First-principles data

With PBEsol on HSE06 geometries, we obtain for the fluorine-niobium pair (FO–NbHf) in monoclinic hafnium(IV) oxide (charge 0, spin 1, on the O site with 3 Hf at a mean 2.08 Å, about C1 symmetry, nucleus: O with 3 Hf at 2.13 to 2.21 Å and 1 Nb at 2.20 Å, 2.2 Å from the atom with the most spin) a ¹⁷O A_iso of 2.02 MHz, a ¹⁷O anisotropic hfi parameter (A∥ − a)/2 of -1.96 MHz, an eQV_zz/h at the ¹⁷O nucleus of -0.75 MHz and a Voronoi spin population of the atom of 0.072 electrons.
Calculations on Mg on Al's site in α-Al2O3 [R-3c] (charge +1, spin 1, about C1 symmetry, nucleus: O with 4 Al at 1.88 to 2.04 Å, 7.21 Å from the atom with the most spin) with HSE yield a ¹⁷O A_iso of -11.7 MHz, a ¹⁷O anisotropic hfi parameter (A∥ − a)/2 of -15.5 MHz, an eQV_zz/h at the ¹⁷O nucleus of -1.34 MHz, a quadrupole asymmetry parameter of 0.88, a Voronoi spin population of the atom of 0.181 electrons and a s-orbital spin population in the atom's PAW sphere of 0.004 electrons.